Simulation summary

Task: estimate the r²SCAN shifted to the HSE06 gap result for PdZrF6 in Fm-3m.
Answer: n∞ 1.49, ion-clamped dielectric constant 2.22, refractive index at a wavelength of 589 nm 1.51, Abbe no. 35, energy at which direct absorption first reaches 1 per micrometre 4.53 eV and computed absorption threshold measured from the band-gap energy 0.00 eV

Q: What does r²SCAN+U shifted to the HSE06 gap give for NiTiF₆ in Fm-3m?
A: The n∞ is 1.55, the ion-clamped dielectric constant is 2.42, the refractive index at a wavelength of 589 nm is 1.58, the Abbe no. is 34, the energy at which direct absorption first reaches 1 per micrometre is 5.19 eV and the computed absorption threshold measured from the band-gap energy is 0.00 eV.

Q: What does r²SCAN shifted to the HSE06 gap give for CsBrF₂ in Pnma?
A: The n∞ is 1.58, the ion-clamped dielectric constant is 2.49, the refractive index at a wavelength of 589 nm is 1.60, the long-wavelength refractive-index anisotropy is 0.173, the birefringence at a wavelength of 589 nm is 0.188 and the Abbe no. is 42.

Task: estimate the r²SCAN shifted to the HSE06 gap result for Ca₂HfSnO₆ in P2₁/c.
Answer: n∞ 1.92, ion-clamped dielectric constant 3.70, refractive index at a wavelength of 589 nm 1.95, long-wavelength refractive-index anisotropy 0.014, birefringence at a wavelength of 589 nm 0.015 and Abbe no. 46

Task: estimate the r²SCAN+U+rVV10 shifted to the HSE06 gap result for CoH₂Br₂ in C2/m.
Answer: n∞ 1.82, ion-clamped dielectric constant 3.32, refractive index at a wavelength of 589 nm 1.87, long-wavelength refractive-index anisotropy 0.086, birefringence at a wavelength of 589 nm 0.098 and Abbe no. 24

Task: estimate the r²SCAN+rVV10 shifted to the HSE06 gap result for Sr₃US₆ in R-3c.
Answer: n∞ 2.37, ion-clamped dielectric constant 5.61, refractive index at a wavelength of 589 nm 2.63, long-wavelength refractive-index anisotropy 0.090, birefringence at a wavelength of 589 nm 0.122 and energy at which direct absorption first reaches 1 per micrometre 2.56 eV

Task: estimate the r²SCAN shifted to the HSE06 gap result for Cu₂SnS₂ in Pm.
Answer: n∞ 3.17, ion-clamped dielectric constant 10.0, refractive index at a wavelength of 589 nm 3.78, long-wavelength refractive-index anisotropy 0.173, birefringence at a wavelength of 589 nm 0.178 and energy at which direct absorption first reaches 1 per micrometre 1.52 eV

Q: What does r²SCAN+rVV10 shifted to the HSE06 gap give for RbNaTeCl6 in P312?
A: The n∞ is 1.87, the ion-clamped dielectric constant is 3.51, the refractive index at a wavelength of 589 nm is 1.96, the long-wavelength refractive-index anisotropy is 0.003, the birefringence at a wavelength of 589 nm is 0.007 and the Abbe no. is 12.

Task: estimate the r²SCAN shifted to the HSE06 gap result for LaCuSnS₃ in P2₁/m.
Answer: n∞ 2.79, ion-clamped dielectric constant 7.79, refractive index at a wavelength of 589 nm 3.11, long-wavelength refractive-index anisotropy 0.066, birefringence at a wavelength of 589 nm 0.117 and energy at which direct absorption first reaches 1 per micrometre 2.05 eV

Q: What does r²SCAN shifted to the HSE06 gap give for YBi₃Mo₂O₁₂ in C2/c?
A: The n∞ is 2.25, the ion-clamped dielectric constant is 5.06, the refractive index at a wavelength of 589 nm is 2.33, the long-wavelength refractive-index anisotropy is 0.071, the birefringence at a wavelength of 589 nm is 0.089 and the Abbe no. is 20.

Task: estimate the r²SCAN shifted to the HSE06 gap result for KLiZrS₃ in P2₁/m.
Answer: n∞ 2.31, ion-clamped dielectric constant 5.31, refractive index at a wavelength of 589 nm 2.50, long-wavelength refractive-index anisotropy 0.228, birefringence at a wavelength of 589 nm 0.353 and energy at which direct absorption first reaches 1 per micrometre 2.58 eV

Q: What does r²SCAN shifted to the HSE06 gap give for Cs3F5 in Fdd2?
A: The n∞ is 1.67, the ion-clamped dielectric constant is 2.77, the refractive index at a wavelength of 589 nm is 1.86, the long-wavelength refractive-index anisotropy is 0.226, the birefringence at a wavelength of 589 nm is 0.481 and the energy at which direct absorption first reaches 1 per micrometre is 2.52 eV.

Task: estimate the r²SCAN shifted to the HSE06 gap result for CaReF₆ in R-3.
Answer: n∞ 1.47, ion-clamped dielectric constant 2.17, refractive index at a wavelength of 589 nm 1.48, long-wavelength refractive-index anisotropy 0.007, birefringence at a wavelength of 589 nm 0.007 and Abbe no. 67

Task: estimate the r²SCAN shifted to the HSE06 gap result for Li₃GdP₂ in P-3m1.
Answer: n∞ 3.17, ion-clamped dielectric constant 10.1, refractive index at a wavelength of 589 nm 3.95, long-wavelength refractive-index anisotropy 0.018, birefringence at a wavelength of 589 nm 0.349 and energy at which direct absorption first reaches 1 per micrometre 1.62 eV

Q: What does r²SCAN+rVV10 shifted to the HSE06 gap give for C₁₀H₁₄N₄O₄S in Fdd2?
A: The n∞ is 1.72, the ion-clamped dielectric constant is 2.94, the refractive index at a wavelength of 589 nm is 1.76, the long-wavelength refractive-index anisotropy is 0.115, the birefringence at a wavelength of 589 nm is 0.133 and the Abbe no. is 21.

Task: estimate the r²SCAN shifted to the HSE06 gap result for Ba₂IrO₄ in P4/mmm.
Answer: n∞ 2.08, ion-clamped dielectric constant 4.34, refractive index at a wavelength of 589 nm 2.21, long-wavelength refractive-index anisotropy 0.169, birefringence at a wavelength of 589 nm 0.202 and energy at which direct absorption first reaches 1 per micrometre 2.41 eV